According to HISS, a (101)-oriented slab of TaAu (~12 Å thick ({111} of the parent cubic lattice)) has a work function Φ of 4.76 eV. According to HSE06, the neutral Se vacancy (V_Se) (site 3 of 4) in a sheet of Nb3WSe8 (supercell size: 36 atoms) has a work function Φ of 5.43 eV. According to PBEsol, a (100) film of Nb2In5 (about 10 Å thick, with Zn for the outermost In) has a work function Φ of 4.21 eV. At the HSE06 level, the (100) face of tetragonal Sc4SiSe3 [I4/mmm] (slab thickness = 10.8 Å) (remark: doubtful) shows a work function Φ of 3.10 eV. According to optB86b-vdW, a (111)-oriented slab of Fr2WBr6 (~12 Å thick, indexed on the ordered crystal's axes, outermost Br replaced by I) has a work function Φ of 4.30 eV. At the r2SCAN level, a (100)-oriented slab of HfAu4Ga (~7 Å slab cut parallel to {110} of the tetragonal parent structure, with Ni occupying the outermost Au sites) shows a work function Φ of 4.22 eV. At the LDA level, the (11-20) face of hexagonal Mn4GaC2As [P-6m2] (slab thickness = 5.8 Å) shows a work function Φ of 4.62 eV. According to r2SCAN, the (10-10) face of hexagonal LaNi2Ga [P6_3/mmc] (slab thickness = 3.6 Å) has a work function Φ of 3.03 eV. According to r²SCAN+SOC, the (100) surface of Pt2Au2Cu3 [P-1] (8.1 Å film) has a work function Φ of 5.01 eV. At the rVV10 level, a two-dimensional (2D) nanosheet of hexagonal Co2AsTe2 [P6_3/mmc] (2-layer) shows a work function Φ of 4.78 eV. At the HSE03+SOC level, a two-dimensional (2D) nanosheet of monoclinic TiSnSe2Te2 [P2/m] (2-layer) (remark: doubtful) shows a work function Φ of 5.40 eV. According to PBEsol, the (100) surface of MoAl [P4/nmm] (9.6 Å film) has a work function Φ of 4.14 eV. According to HSEsol, the (110) face of tetragonal VPt8 [I4/mmm] (slab thickness = 5.9 Å) has a work function Φ of 5.61 eV. At the HSE06 level, the (110) face of tetragonal Mg4Ga2N [I4_1/amd] (slab thickness = 4.5 Å) (remark: doubtful) shows a work function Φ of 3.78 eV. According to HSE06, the (110) face of tetragonal AuZn2Ga [P4/mmm] (slab thickness = 4.9 Å) (remark: doubtful) has a work function Φ of 4.37 eV. At the PBEsol level, the (10-11) surface of RhPd4 [R-3m] (4.7 Å film) shows a work function Φ of 5.22 eV. According to PBEsol, the (001) face of orthorhombic Fe2P [Pnma] (slab thickness = 12.9 Å) has a work function Φ of 4.63 eV. At the r2SCAN level, a (110)-oriented slab of Nb8Mo (roughly 14 angstroms thick) shows a work function Φ of 4.59 eV. According to r²SCAN+SOC, the (110) face of tetragonal HfTi2C2N [I4mm] (slab thickness = 6.6 Å) has a work function Φ of 3.49 eV. At the HSE06 level, the (101) face of tetragonal Ag6Al [I4/mmm] (slab thickness = 8.7 Å) shows a work function Φ of 4.07 eV. At the r2SCAN level, the (100) surface of CaSc2Zn9 [C2/m] (4.3 Å film) shows a work function Φ of 3.88 eV. According to AM05, the (100) face of tetragonal YZrAs [P4/nmm] (slab thickness = 4.1 Å) has a work function Φ of 2.43 eV. At the HSE06 level, a (0001)-oriented slab of Pt2Cu (≈13 Å thick, Pt → Au substitution at the outermost Pt sites) (remark: doubtful) shows a work function Φ of 4.91 eV. According to BEEF-vdW, the (100) face of tetragonal Sc5GeTe4 [I4/m] (slab thickness = 18.2 Å) has a work function Φ of 3.50 eV.